Simulation summary

AlSb in F-43m, interstitial H
functional: HSE
nearest-neighbour H–Sb distance, charge state +1: 1.77 Å
nearest-neighbour H–Al distance, charge state -1: 1.81 Å